Computed values

Within DFT-r2SCAN, Zr4N5 (space group C2/m, monoclinic) is found to have a volume of 13.2 Å³/atom.
Within DFT-r2SCAN, PrCuAl2 (space group R-3m, rhombohedral) (remark: 4f moments left out) is found to have a magnetic moment of 0.00 μB per atom.
Within DFT-r2SCAN, the (111) Ta2Ni3 surface (space group P4/nmm, tetragonal) (no spin) is found to have an E_surf of 2.58 J m⁻².
Within r2SCAN+rVV10, L12 AgAu3 (space group Pm-3m) is found to have an enthalpy of formation of -0.06 eV/atom.
Within r2SCAN+rVV10, Mg3Al14O24 (space group Cm, monoclinic) is found to have a magnetic moment of 0.00 μB per atom.
Bi3AlSi6O18 (space group P3, trigonal) was studied in r2SCANh, where its magnetic moment equals 0.00 μB per atom.
Within DFT-r2SCAN, VAu5 (space group C2/m, monoclinic) is found to have a maximum local magnetic moment of 2.50 μB, a net magnetization of 0.00 T, a magnitude of the spin polarization at the Fermi level of 0.00 % and a magnetic energy difference ΔE = E_other − EFM (lowest-energy other order) of -65 meV per magnetic atom.
Ga2SbP (space group P-4m2, tetragonal) was studied in r2SCAN+rVV10, where its calculated density equals 5.05 g/cm3, its energy relative to competing phases equals 77 meV/atom and its crystal binding energy relative to isolated atoms equals 3.39 eV/atom.